Simulation summary

Formula & Symmetry & System & Method & Remark & Result \\
\hline
RhGaSb & F-43m & (110) surface, 10.8 Å film & r²SCAN & - & mean density of states in a window of roughly ±0.2 eV centred on E$_F$ 0.461 states/eV per atom \\
monoclinic Pb$_5$Sn$_3$SSe$_7$ & #6 & Al-for-Sn substitution (Al$_\text{Sn}$) (next to 2 S and 4 Se), 1-in-6 replacement & GGA-PBEsol & - & calculated occupied-unoccupied gap 0.000 eV \\
fergusonite LuNbO4 & C2/c & Fe substituting for Nb, 1 in 4 & HSE & - & calculated maximum bandgap in the neighbourhood of the Fermi energy 2.447 eV; calculated occupied-unoccupied gap 2.447 eV; total magnetic moment per cell 3 Bohr magnetons; largest on-site spin moment 2.704 Bohr magnetons \\
monoclinic Ta$_5$W$_2$VC$_8$ & #8 & neutral missing C atom (Va$_\text{C}$) (next to 6 Ta), 48-site supercell, all Δμ = 0 relative to the elemental phases & mBEEF & doubtful: it includes the strain energy of another functional's geometry & formation enthalpy 0.3 eV \\
orthorhombic Mn$_2$ZrWO$_8$ & #65 & (010) face, 7.0 Å thin film & GGA-PBEsol & not the ground state & electron affinity (EA) 5.5 eV \\
Hf$_2$Co$_3$Ge & - & (10$\bar{1}$0) slab, thickness ≈ 9 Å, indices referred to the ordered cell, Cu substituted for the outermost Co & GGA-PBEsol & - & mean density of states in a window of roughly ±0.2 eV centred on E$_F$ 0.807 states/eV per atom \\
Fe5Ir & Cmmm & (010) surface, 13.0 Å film & HSE & doubtful: it includes the strain energy of another functional's geometry & specific surface energy 2.0 J/m2 \\
monoclinic Ni$_2$VPO$_7$ & #8 & neutral missing O atom (Va$_\text{O}$) (site 3 of 5), 33-site supercell, all Δμ = 0 relative to the elemental phases & GGA-PBEsol & - & formation enthalpy 4.2 eV \\
Ag2InGaSeTe3 & P1 & - & AM05 & - & calculated E$_{gap}$ 0.2 eV \\
Mg2Cd2ZnS5 & Cm & - & r2SCAN+SOC & doubtful & reciprocal of the direction-averaged inverse hole effective mass 0.567 m₀ \\
CaO2 & Pna21 & (100) surface, 14.0 Å film & PBEsol+D3(BJ) & - & valence band maximum below the vacuum level 3.8 eV \\
rhombohedral HfZrIr$_3$W & #160 & - & r²SCAN & - & mean density of states in a window of roughly ±0.4 eV centred on E$_F$ 0.716 states/eV per atom; G$_{VRH}$ 118.7 GPa; Hill-averaged Young's modulus 308.7 GPa; VRH Poisson's ratio 0.300; longitudinal sound velocity v$_l$ (polycrystalline) 4.985 km s⁻¹; shear sound speed (polycrystalline) 2.664 km s⁻¹ \\
rhombohedral AuIn$_2$Sn$_2$Sb & #166 & (11$\bar{2}$0) face, 5.4 Å thin film & r2SCAN+SOC & - & E$_{vac}$ − E$_F$ 4.0 eV \\
hexagonal Ti$_4$CuGaN$_2$ & #187 & (11$\bar{2}$0) face, 7.4 Å thin film & DFT-LDA & doubtful: it includes the strain energy of another functional's geometry & specific surface energy 2.4 J/m2 \\
tetragonal Zr$_6$AuAg & #139 & neutral missing Zr atom (V$_\text{Zr}$) (next to 12 Zr), simulation box of 32 atoms & HSE & - & mean density of states in a window of roughly ±0.4 eV centred on E$_F$ 0.778 states/eV per atom \\
orthorhombic La$_8$IrRuZn$_6$ & #65 & - & PET-OMat-S (machine-learned potential) & - & average volume per atom 26 Å³/atom \\